{"formula": "LaYMn2O6", "sg": "R3", "xc": "r2SCAN+U", "largest local moment [Bohr magnetons]": 3.80, "μ_0M_s [T]": 0.79, "min(E_non-FM) − E_FM [meV per magnetic atom]": 63}
{"formula": "Cs2Cu2F9", "sg": "P4/mmm, #123", "xc": "r2SCAN", "magnetic moment per atom [μ_B/atom]": 0.08}